First-principles data

| compound | symmetry | case | theory | remark | surface energy [J/m²] |
|---|---|---|---|---|---|
| monoclinic aluminum niobate | C2/m, monoclinic | (001) slab, 6.2 Å thick film | PET-OMat-S (machine-learned potential) | - | 0.66 |
| cubic SrCaPtAu | F-43m, cubic | (110) slab, 10.2 Å thick film | DFT-PBEsol | - | 0.63 |
| tetragonal LaAuZn2Ge | I4mm, tetragonal | (100) slab, 4.2 Å thick film | DFT-PBEsol | - | 1.25 |
| Sc6Ga2N | Fm-3m | (111) surface, 15.0 Å film | PET-MAD-S 1.6 (machine-learned potential) | - | 1.38 |
| LaBrI2 | P21/m | (001) surface, 7.5 Å film | DFT-HSE06 | - | 0.01 |
| orthorhombic MgHN | Ama2, orthorhombic | (110) slab, 8.8 Å thick film | DFT-PBEsol | - | 1.05 |
| NbCu2Zn3 | P4/mmm | (110) surface, 6.0 Å film | DFT-r2SCAN | - | 1.74 |
| hexagonal FrScSe2 | P63/mmc, hexagonal | (11-20) slab, 4.0 Å thick film | PET-MAD-S 1.6 (machine-learned potential) | - | 0.23 |
| cubic BaAuGa | P213, cubic | (001) slab, 10.4 Å thick film | DFT-PBEsol | - | 0.81 |
| tetragonal Ta8Ru | I4/mmm, tetragonal | (110) slab, 13.8 Å thick film | r2SCAN+SOC | - | 2.77 |
| tetragonal SrIr2Ge2 | I4/mmm, tetragonal | (100) slab, 6.3 Å thick film | rVV10 | doubtful: it includes the strain energy of another functional's geometry | 1.44 |
| Ca8Rh | Fm-3m | (111) surface, 6.4 Å film | DFT-r2SCAN | - | 0.42 |
| tetragonal Pt7ZnSi2 | I4/mmm, tetragonal | (100) slab, 3.9 Å thick film | DFT-r2SCAN | - | 1.84 |
| RhAl3 | P63/mmc | (11-20) surface, 6.4 Å film | r2SCAN+D3(BJ) | - | 1.66 |
| tetragonal RbLi2F3 | I4/mmm, tetragonal | (100) slab, 7.7 Å thick film | DFT-HSE06 | - | 0.38 |
| YZn4Ga2 | Cmmm | (110) surface, 3.9 Å film | DFT-PBEsol | - | 1.26 |
| orthorhombic Hf3Pt2PdZnIn2 | Amm2, orthorhombic | (010) slab, 12.9 Å thick film | DFT-r2SCAN | - | 1.79 |
| ScAlO3 perovskite | Pnma | (100) surface, 10.4 Å film | DFT-PBEsol | - | 1.73 |
| weissbergite (TlSbS2) | P-1 | (100) surface, 8.6 Å film | DFT-PBEsol | - | 0.25 |
| tetragonal CeNi2As2 | P4/nmm, tetragonal | (100) slab, 4.2 Å thick film | DFT-HSE06 | doubtful: it includes the strain energy of another functional's geometry | 0.95 |
| Mg4In2N | I41/amd | (110) surface, 7.7 Å film | SCAN+rVV10 | doubtful: it includes the strain energy of another functional's geometry | 1.18 |
| SrAu2Zn2 | P4/nmm | (100) surface, 4.5 Å film | DFT-PBEsol | - | 0.83 |
| Ag2Te3 | Immm | (010) surface, 4.3 Å film | DFT-HSE06 | doubtful: it includes the strain energy of another functional's geometry | 0.43 |
| tetragonal TiRuAgAl | I-4m2, tetragonal | (100) slab, 5.6 Å thick film | PET-OMAD-S (machine-learned potential) | - | 2.03 |